DFT results

We ran SCAN+rVV10 on neutral H at an interstitial site (H_i) in RuLa2Ca (C2/m) (relative to the pure elements, supercell of 24 atoms) (remark: doubtful: it includes the strain energy of another functional's geometry) and found that its formation energy is -0.79 eV.

When a neutral In vacancy (site 4 of 6) in In3NP2 (Cm) (36-atom cell, from the pure elements) is calculated with DFT (PBEsol), the formation energy is 2.23 eV.

When the neutral Pt vacancy (V_Pt) (6-fold site) in Pt8LaBaB2 (P6/mmm) (relative to the pure elements, supercell of 36 atoms) is calculated with PET-OMAD-S (machine-learned potential), the formation energy is 0.44 eV.

When neutral Zr on the Zn site (Zr_Zn) in Zn2Cu9Zr (C2/m) (relative to the pure elements, supercell of 36 atoms) is calculated with DFT (PBEsol), the formation energy is -1.14 eV.

We ran DFT (r2SCAN) on a neutral Al vacancy (site 2 of 4) in TiAg2Al9 (P4/mmm) (48-atom cell, from the pure elements) and found that its formation energy is 0.32 eV.

We ran DFT (PBEsol) on the neutral Ag vacancy (V_Ag) in Ag2Pd9Pt (P4/mmm) (relative to the pure elements, supercell of 24 atoms) and found that its formation energy is 1.65 eV.

When a neutral Sc vacancy (8-fold site) in Sc4BiAs2 (P21/m) (28-atom cell, from the pure elements) is calculated with DFT (r2SCAN), the formation energy is 2.21 eV.

We ran DFT (LDA) on a neutral O interstitial in CdO (P63mc) (32-atom cell, O-rich) (remark: doubtful: it includes the strain energy of another functional's geometry) and found that its formation energy is 1.06 eV.